Relaxed structures from a DFT study of the aqueous equilibrium [Sr(H2O)9]²⁺ + C10H12N2O8⁴⁻ ⇌ [Sr(C10H12N2O8)(H2O)3]²⁻ + 6 H2O; ligand, in any protonation state: ethylenediaminetetraacetate

They can include metastable forms and fragments. Learned potentials proposed many of the starting structures.

A dissolved species (10 C, 16 H, 2 N, 10 O and 1 Sr atoms, charge -2, singlet), relaxed in B3LYP-D4 in a continuum of water:
39
pbc="F F F"
Sr 0.974 0.101 1.066
O 0.827 -2.344 1.777
C 0.248 -3.226 1.073
O 0.336 -4.465 1.259
C -0.575 -2.757 -0.139
N -1.076 -1.387 -0.026
C -2.205 -1.317 0.909
C -2.361 -0.001 1.688
O -1.308 0.641 1.983
O -3.521 0.322 2.043
C -1.415 -0.825 -1.345
C -1.505 0.697 -1.369
N -0.237 1.382 -1.064
C -0.462 2.763 -0.634
C 0.706 3.373 0.161
O 1.473 2.584 0.791
O 0.794 4.625 0.175
C 0.701 1.336 -2.192
C 1.571 0.075 -2.305
O 1.886 -0.526 -1.231
O 1.973 -0.247 -3.448
H 0.11 -2.812 -1
H -1.384 -3.487 -0.327
H -3.159 -1.552 0.401
H -2.067 -2.083 1.689
H -0.661 -1.168 -2.066
H -2.387 -1.224 -1.699
H -2.258 1.036 -0.646
H -1.877 0.997 -2.369
H -1.326 2.783 0.048
H -0.707 3.432 -1.481
H 0.179 1.501 -3.153
H 1.427 2.157 -2.083
O 3.646 -0.325 0.864
O 1.72 0.544 3.565
H 4.082 -1.093 1.264
H 1.997 -0.193 4.131
H 2.352 1.254 3.759
H 3.489 -0.572 -0.068

A dissolved species (10 C, 14 H, 2 N, 9 O and 1 Sr atoms, charge -2, singlet), relaxed in B3LYP-D4 in a continuum of water:
36
pbc="F F F"
Sr 0.268 1.554 -0.494
O 0.97 1.253 1.874
C 0.312 0.584 2.73
O 0.713 0.312 3.887
C -1.113 0.142 2.358
N -1.362 -0.126 0.936
C -2.737 0.22 0.57
C -2.991 1.732 0.45
O -2.007 2.478 0.158
O -4.173 2.128 0.598
C -1.035 -1.514 0.567
C 0.461 -1.799 0.495
N 1.167 -1.038 -0.55
C 0.891 -1.558 -1.895
C -0.358 -1.001 -2.597
O -0.708 0.19 -2.334
O -0.919 -1.741 -3.441
C 2.609 -0.983 -0.296
C 3.327 0.171 -1.016
O 2.651 1.208 -1.299
O 4.556 0.035 -1.233
H -1.752 0.982 2.678
H -1.396 -0.725 2.983
H -3.48 -0.217 1.263
H -2.95 -0.196 -0.428
H -1.48 -2.224 1.292
H -1.503 -1.729 -0.403
H 0.59 -2.889 0.337
H 0.931 -1.571 1.462
H 1.724 -1.281 -2.561
H 0.842 -2.662 -1.894
H 2.771 -0.807 0.779
H 3.116 -1.934 -0.545
O 0.658 3.994 -1.285
H -0.015 4.688 -1.363
H 1.421 4.321 -1.786

A dissolved species (10 C, 18 H, 2 N, 11 O and 1 Sr atoms, charge -2, singlet), relaxed in B3LYP-D4 in a continuum of water:
42
pbc="F F F"
Sr -0.069 -0.733 -1.088
O 2.463 -0.751 -1.508
C 3.31 -0.305 -0.681
O 4.558 -0.413 -0.799
C 2.792 0.509 0.519
N 1.49 0.096 1.057
C 1.64 -1.053 1.96
C 1.87 -2.398 1.251
O 2.809 -3.127 1.644
O 1.051 -2.708 0.327
C 0.814 1.215 1.746
C -0.701 1.062 1.819
N -1.367 1.117 0.509
C -2.759 0.671 0.591
C -3.337 0.198 -0.754
O -2.527 -0.167 -1.656
O -4.59 0.164 -0.853
C -1.29 2.451 -0.1
C -0.096 2.725 -1.023
O 0.222 3.926 -1.201
O 0.455 1.738 -1.597
H 2.7 1.537 0.137
H 3.568 0.523 1.306
H 0.707 -1.18 2.53
H 2.453 -0.876 2.687
H 1.068 2.146 1.222
H 1.2 1.33 2.778
H -1.091 1.853 2.491
H -0.954 0.098 2.285
H -2.816 -0.197 1.264
H -3.424 1.448 1.013
H -2.169 2.597 -0.749
H -1.34 3.243 0.669
O 0.1 0.055 -3.71
O -1.589 -2.378 0.601
O -0.377 -2.914 -2.546
H -0.455 -3.784 -2.127
H -0.724 0.103 -4.218
H -0.696 -2.779 0.681
H -2.131 -3.041 0.148
H 0.208 0.944 -3.315
H -0.975 -2.949 -3.309

A dissolved species (10 C, 12 H, 2 N, 8 O and 1 Sr atoms, charge -2, singlet), relaxed in B3LYP-D4 in a continuum of water:
33
pbc="F F F"
Sr -0.87 0.313 1.816
O -3.258 -0.084 1.129
C -3.568 -0.601 0.009
O -4.723 -0.963 -0.317
C -2.435 -0.863 -0.998
N -1.289 0.04 -0.85
C -1.602 1.374 -1.381
C -0.934 2.56 -0.668
O -0.688 2.444 0.574
O -0.731 3.597 -1.341
C -0.07 -0.526 -1.456
C 1.22 0.109 -0.949
N 1.461 -0.102 0.491
C 2.42 0.869 1.027
C 2.341 1.045 2.553
O 1.223 0.824 3.117
O 3.373 1.445 3.141
C 1.888 -1.477 0.784
C 0.766 -2.499 1.02
O -0.321 -2.08 1.526
O 1.017 -3.699 0.759
H -2.851 -0.848 -2.022
H -2.098 -1.894 -0.804
H -1.385 1.433 -2.463
H -2.682 1.559 -1.266
H -0.059 -1.606 -1.259
H -0.094 -0.41 -2.558
H 2.058 -0.301 -1.546
H 1.205 1.19 -1.138
H 3.462 0.627 0.744
H 2.193 1.859 0.601
H 2.567 -1.858 0
H 2.462 -1.478 1.725

A dissolved species with 12 outer waters (10 C, 40 H, 2 N, 22 O and 1 Sr atoms, charge -2, singlet), relaxed in B3LYP-D4 in a continuum of water:
75
pbc="F F F"
Sr 0.167 0.034 0.393
O -0.119 -2.364 1.246
C -0.509 -3.288 0.462
O -0.298 -4.508 0.653
C -1.244 -2.883 -0.822
N -1.78 -1.521 -0.801
C -2.985 -1.444 0.031
C -3.216 -0.119 0.764
O -2.203 0.584 1.06
O -4.4 0.157 1.079
C -2.011 -1.004 -2.161
C -2.106 0.517 -2.244
N -0.87 1.228 -1.867
C -1.138 2.631 -1.535
C -0.029 3.265 -0.683
O 0.492 2.542 0.218
O 0.284 4.463 -0.9
C 0.161 1.135 -2.908
C 1.019 -0.134 -2.89
O 1.186 -0.725 -1.783
O 1.561 -0.486 -3.969
H -0.497 -2.961 -1.627
H -2.021 -3.641 -1.036
H -3.892 -1.692 -0.551
H -2.916 -2.191 0.836
H -1.203 -1.366 -2.808
H -2.951 -1.418 -2.578
H -2.916 0.877 -1.596
H -2.398 0.778 -3.281
H -2.052 2.679 -0.923
H -1.309 3.25 -2.434
H -0.274 1.265 -3.915
H 0.885 1.954 -2.771
O 2.851 0.405 0.551
O 0.851 0.376 2.959
H 3.054 0.921 1.346
H 1.429 -0.408 3.127
H 1.404 1.189 2.968
H 3.142 0.984 -0.204
O -1.854 -2.132 3.531
H -1.682 -1.259 3.941
H -1.254 -2.17 2.76
O 3.511 2.086 -1.456
H 3.361 3.004 -1.116
H 4.439 2.066 -1.734
O -2.093 2.548 2.948
H -1.837 1.979 3.703
H -2.153 1.897 2.205
O -0.988 -6.406 -1.179
H -0.739 -5.707 -0.522
H -0.41 -7.155 -0.973
O 2.975 4.615 -0.509
H 3.168 4.656 0.44
H 1.984 4.636 -0.567
O -4.907 2.316 2.707
H -3.987 2.564 2.94
H -4.763 1.543 2.108
O 1.916 2.901 2.5
H 1.467 2.915 1.617
H 2.851 3.074 2.313
O 1.279 0.903 -6.289
H 1.915 0.487 -6.889
H 1.373 0.405 -5.436
O 3.85 -2.075 0.976
H 4.815 -2.085 1.063
H 3.606 -1.136 0.773
O 1.964 -2.147 3.049
H 2.731 -2.184 2.438
H 1.205 -2.41 2.477
O -1.246 0.427 4.637
H -0.403 0.43 4.111
H -0.975 0.441 5.567
O 2.577 -3.058 -1.376
H 2.084 -2.231 -1.597
H 3.074 -2.821 -0.566

A dissolved species with 12 outer waters (10 C, 42 H, 2 N, 23 O and 1 Sr atoms, charge -2, singlet), relaxed in B3LYP-D4 in a continuum of water:
78
pbc="F F F"
Sr -0.232 -0.183 -0.578
O 2.336 -0.635 -0.755
C 3.178 0.14 -0.195
O 4.318 0.384 -0.659
C 2.781 0.85 1.099
N 1.509 0.413 1.666
C 1.662 -0.857 2.376
C 0.456 -1.794 2.356
O 0.475 -2.75 3.191
O -0.439 -1.638 1.489
C 0.896 1.453 2.51
C -0.628 1.433 2.534
N -1.232 1.696 1.218
C -2.67 1.444 1.235
C -3.278 1.285 -0.161
O -2.497 1.064 -1.128
O -4.537 1.335 -0.238
C -0.928 3.048 0.735
C 0.313 3.166 -0.157
O 0.905 4.287 -0.17
O 0.651 2.185 -0.865
H 2.719 1.916 0.84
H 3.624 0.755 1.812
H 1.97 -0.699 3.427
H 2.467 -1.443 1.907
H 1.239 2.434 2.156
H 1.252 1.368 3.555
H -0.961 2.191 3.273
H -0.992 0.46 2.887
H -2.861 0.492 1.757
H -3.237 2.222 1.783
H -1.755 3.407 0.104
H -0.845 3.763 1.573
O -0.091 0.238 -3.255
O -2.472 -1.958 -0.755
O 0.182 -2.567 -2.018
H -0.186 -3.297 -1.474
H -0.677 -0.409 -3.685
H -2.093 -2.824 -0.496
H -2.54 -2.014 -1.732
H 0.823 -0.059 -3.479
H -0.502 -2.425 -2.697
O -6.012 0.516 -2.366
H -6.32 -0.369 -2.119
H -5.472 0.819 -1.589
O -1.114 -4.391 -0.327
H -0.388 -4.605 0.32
H -1.419 -5.239 -0.68
O 0.971 -4.792 1.337
H 0.75 -4.202 2.091
H 1.643 -4.279 0.827
O 2.533 -0.616 -3.478
H 2.573 -1.525 -3.81
H 2.568 -0.704 -2.491
O 3.375 4.507 -1.382
H 2.499 4.366 -0.948
H 4.006 3.922 -0.911
O 2.687 -3.35 4.655
H 1.886 -3.108 4.121
H 2.632 -4.311 4.756
O 2.825 -3.324 -0.126
H 2.972 -3.75 -0.984
H 2.604 -2.392 -0.348
O 0.499 6.259 1.644
H 1.115 6.952 1.363
H 0.623 5.53 0.982
O -3.487 0.473 -3.568
H -4.445 0.403 -3.361
H -3.105 0.748 -2.692
O -2.177 -1.853 -3.59
H -2.509 -2.477 -4.251
H -2.746 -1.035 -3.672
O 5.304 2.86 -0.118
H 6.135 2.949 -0.608
H 5.005 1.929 -0.287
O -4.974 -1.519 0.369
H -5.043 -0.551 0.283
H -4.094 -1.717 -0.029
